DFT results

Q: What does DFT (r2SCAN) give for cubic GeSi26C27(110) (F-43m)?
A: The IP is 5.6 eV.

Task: estimate the DFT (r2SCAN) result for tetragonal Ag2BaGeTe4(100) (I-42m).
Answer: IP 4.9 eV

Task: estimate the r2SCAN+rVV10 result for tetragonal CaCs2F4(001) (I4/mmm).
Answer: IP 6.4 eV

Task: estimate the r2SCAN+rVV10 result for orthorhombic NaTeF5(011) (Pnma).
Answer: IP 7.8 eV

Task: estimate the r2SCAN+rVV10 result for tetragonal SnGa2MgN4(102) (I-42m).
Answer: IP 5.1 eV

Q: What does DFT (r2SCAN) give for tetragonal Ta3Ca2RbO10(001) (P4/mmm)?
A: The IP is 4.9 eV.

Task: estimate the r2SCAN+rVV10 result for monoclinic V2KTe3(100) (P21/m).
Answer: IP 2.1 eV

Q: What does r2SCAN+rVV10 give for orthorhombic Ti2HfO6(110) (Pbcn)?
A: The IP is 7.6 eV.